Calculated properties

Crystal & Case & Method & Remark & Lower limit of log10 of the uptake rate on TiC(100) over that on SiO2 at 150 °C & Lower limit of log10 of the uptake rate on TiC(100) over that on SiO2 at 250 °C & Lower limit of log10 of the uptake rate on TiC(100) over that on SiO2 at 350 °C & Upper end of the estimated range of log10 of the TiC(100)-to-SiO2 uptake rate ratio at 150 °C & Upper end of the estimated range of log10 of the TiC(100)-to-SiO2 uptake rate ratio at 250 °C & Upper end of the estimated range of log10 of the TiC(100)-to-SiO2 uptake rate ratio at 350 °C \\
\hline
uncovered TiC(100) compared with amorphous SiO2 having an OH density of 4.1 nm⁻² & initial uptake of Mo(CO)6 with no inhibitor, precursor at 10 Pa & transition-state theory on rev-vdW-DF2//r2SCAN+rVV10 (no better than guessing on published processes) & this method missed its lab check on sticking probabilities; first steps on ideal surfaces, not a film's selectivity; one patch of a glass that a learned potential made; the limits are for a further step that takes 1 s or no time; the slab has a lower form; this approach missed its lab check on selectivity; uptake on TiC(100) may be too low & 5.8 & 1.6 & -1.3 & 10.1 & 7.8 & 6.3 \\